formula; space group; theory; result
MgHf₄Pd₁₅; P4/mmm; DFT-r2SCAN; "mean Bader basin volume (Mg) 5.6 Å³; mean Bader basin volume (Hf) 12.4 Å³; mean Bader basin volume (Pd) 17.2 Å³"
CaPd₄Zn₂Al; R-3m; DFT-r2SCAN; "mean Bader basin volume (Ca) 13.4 Å³; mean Bader basin volume (Pd) 21.2 Å³; mean Bader basin volume (Zn) 13.8 Å³; mean Bader basin volume (Al) 6.2 Å³"
Ba₄MgAu₃; Pmm2; DFT-r2SCAN; "mean Bader basin volume (Ba) 33.4 Å³; mean Bader basin volume (Mg) 29.2 Å³; mean Bader basin volume (Au) 42.0 Å³"
Ag₁₂AlSn₃; P4/mmm; DFT-r2SCAN; "mean Bader basin volume (Ag) 18.2 Å³; mean Bader basin volume (Al) 12.3 Å³; mean Bader basin volume (Sn) 20.6 Å³"